| compound | system | theory | remark | direct multiphonon electron capture cross-section at room temperature, charge state +1 [cm²] |
|---|---|---|---|---|
| monoclinic HfO2 | (V_O–Si_Hf) defect complex, at the O site with 3 Hf neighbors (average distance 2.08 Å), spin moment 1 μB in the +1 charge state and 0 μB in the 0 charge state, with the +1 charge state in a metastable structure | HISS + one-dimensional multiphonon theory with HSE06 coupling | one charge is never the lowest (negative U); near or past the s-wave limit, so it only shows fast capture; depends on where the coupling is taken; such values missed their lab check badly, and real capture can be far faster | 1.3e-14 |